Calculated properties

Formula  Symmetry  Method  Result  measured
Ca2SeS  P4/mmm  PBEsol  modulus of rigidity (Hill average) 38.26 GPa; E_Hill 93.71 GPa; ΔE_mix vs. Fm-3m CaS and Fm-3m CaSe 16.19 meV atom⁻¹; Poisson's ratio (Hill) 0.225; v_L (polycrystal) 5.682 km/s; polycrystalline shear wave velocity 3.385 km/s  -
In2GaAl3P6  P31m  SevenNet-0 (machine-learned potential)  modulus of rigidity (Hill average) 32.18 GPa; E_Hill 84.50 GPa; single-crystal elastic constant C11 119.4 GPa; single-crystal elastic constant C12 56.25 GPa; single-crystal elastic constant C13 47.97 GPa; single-crystal elastic constant C33 134.0 GPa  -
MnCoB2  Pmn21  SevenNet-0 (machine-learned potential)  modulus of rigidity (Hill average) 75.93 GPa; E_Hill 206.8 GPa  -
Pb2ZrTiO6 (lead zirconate titanate 50/50)  Amm2  MACE-MPA-0 (machine-learned potential)  modulus of rigidity (Hill average) 25.23 GPa; E_Hill 67.01 GPa; Poisson's ratio (Hill) 0.328; v_L (polycrystal) 3.689 km/s; polycrystalline shear wave velocity 1.866 km/s; θ_D from elastic constants 253.2 K  PbZr0.5Ti0.5O3 (alloy): shear modulus = 30 GPa (ceramic, sample possibly porous)
ordered GaSb0.25As0.75  P-43m  PBEsol  modulus of rigidity (Hill average) 38.41 GPa; E_Hill 95.81 GPa; ΔE_mix vs. F-43m GaAs and F-43m GaSb 25.28 meV atom⁻¹; Poisson's ratio (Hill) 0.247; Vickers hardness (empirical model) 5.800 GPa; v_L (polycrystal) 4.608 km/s  -
Sb2SeTe2  C2/m  PET-MAD-S 1.6+D3(BJ) (machine-learned potential)  modulus of rigidity (Hill average) 17.77 GPa; E_Hill 44.68 GPa; Poisson's ratio (Hill) 0.257; v_L (polycrystal) 2.955 km/s; polycrystalline shear wave velocity 1.690 km/s; θ_D from elastic constants 178.3 K  -
ordered W0.5Mo0.5Si2  Cmme  PET-OMat-S (machine-learned potential)  modulus of rigidity (Hill average) 159.2 GPa; E_Hill 380.8 GPa; Poisson's ratio (Hill) 0.196; v_L (polycrystal) 7.271 km/s; polycrystalline shear wave velocity 4.471 km/s; θ_D from elastic constants 615.0 K  -
Al5BN6  P-62m  rVV10  modulus of rigidity (Hill average) 47.18 GPa; E_Hill 121.2 GPa  -
NaLaZrTiO6  P2/m  MACE-MPA-0 (machine-learned potential)  modulus of rigidity (Hill average) 90.95 GPa; E_Hill 229.3 GPa; largest normal-mode wavenumber at the simulation cell's Brillouin-zone center 763.0 1/cm  -
BiSb3Se2Te4  Pm  SevenNet-0 (machine-learned potential)  modulus of rigidity (Hill average) 5.55 GPa; E_Hill 15.32 GPa  -
ordered Sc0.8In0.2N  I4/mmm  PBE  modulus of rigidity (Hill average) 133.8 GPa; E_Hill 324.8 GPa; single-crystal elastic constant C11 390.1 GPa; single-crystal elastic constant C12 73.51 GPa; single-crystal elastic constant C13 112.2 GPa  -
Sr2SnBiP2  P4mm  PET-OMat-S (machine-learned potential)  modulus of rigidity (Hill average) 19.94 GPa; E_Hill 51.38 GPa; single-crystal elastic constant C11 67.96 GPa; single-crystal elastic constant C12 39.48 GPa; single-crystal elastic constant C13 14.32 GPa; single-crystal elastic constant C33 92.28 GPa  -
Na2In3SnPb2  Pmmm  PET-OMat-S (machine-learned potential)  modulus of rigidity (Hill average) 13.77 GPa; E_Hill 36.12 GPa; largest normal-mode wavenumber at the simulation cell's Brillouin-zone center 156.8 1/cm; ΔE_mix vs. Pmmm Na2In3Pb3 and Pmmm Na2In3Sn3 -0.750 meV atom⁻¹  -
ordered AlAs0.875P0.125  P3m1  SevenNet-l3i5 (machine-learned potential)  modulus of rigidity (Hill average) 31.85 GPa; E_Hill 82.69 GPa; largest normal-mode wavenumber at the simulation cell's Brillouin-zone center 388.0 1/cm; ΔE_mix vs. P63mc AlAs and P63mc AlP 0.472 meV atom⁻¹; Poisson's ratio (Hill) 0.298; Vickers hardness (empirical model) 4.809 GPa  -
ordered In0.5Ga0.5N  P-4m2  PET-MAD-S 1.6 (machine-learned potential)  modulus of rigidity (Hill average) 77.26 GPa; E_Hill 199.7 GPa; ΔE_mix vs. F-43m GaN and F-43m InN 49.67 meV atom⁻¹; Poisson's ratio (Hill) 0.293; v_L (polycrystal) 6.317 km/s; polycrystalline shear wave velocity 3.421 km/s  -
Co2PtCu  Pmmm  EAM (force field)  modulus of rigidity (Hill average) 53.02 GPa; E_Hill 144.6 GPa; Poisson's ratio (Hill) 0.363; v_L (polycrystal) 4.338 km/s; polycrystalline shear wave velocity 2.011 km/s; θ_D from elastic constants 295.2 K  -